Heusler Ni$_2$CuSn by DFT-r2SCAN => minimum Ni–Cu interatomic distance 2.56 angstrom, minimum Ni–Sn interatomic distance 2.56 angstrom
Ti$_3$MoGa$_2$C$_2$ [#156] by DFT-r2SCAN => minimum Ti–C interatomic distance 2.09 angstrom, minimum Mo–C interatomic distance 2.12 angstrom, minimum Mo–Ga interatomic distance 2.78 angstrom, minimum Ti–Ga interatomic distance 2.80 angstrom
LiRhPtSi [#216] by DFT-r2SCAN => minimum Li–Pt interatomic distance 2.52 angstrom, minimum Li–Rh interatomic distance 2.52 angstrom, minimum Rh–Si interatomic distance 2.52 angstrom
Ga(IO$_3$)$_3$ [#173] by DFT-r2SCAN => minimum I–O interatomic distance 1.79 angstrom, minimum Ga–O interatomic distance 1.97 angstrom
Mg$_6$NiAu$_5$ [#65] by DFT-r2SCAN => minimum Mg–Au interatomic distance 2.73 angstrom, minimum Mg–Ni interatomic distance 2.73 angstrom
ScZrTi [P-6m2] by DFT-r2SCAN => minimum Sc–Ti interatomic distance 2.82 angstrom, shortest Zr–Zr distance 3.11 angstrom
HgInSCl [#160] by r2SCAN+rVV10 => minimum In–S interatomic distance 2.50 angstrom, minimum In–Cl interatomic distance 2.75 angstrom, minimum Hg–S interatomic distance 3.63 angstrom
Sc6Bi2SbSe3 [C2/m] by DFT-r2SCAN => minimum Sc–Se interatomic distance 2.75 angstrom, minimum Sc–Sb interatomic distance 2.90 angstrom, minimum Sc–Bi interatomic distance 2.95 angstrom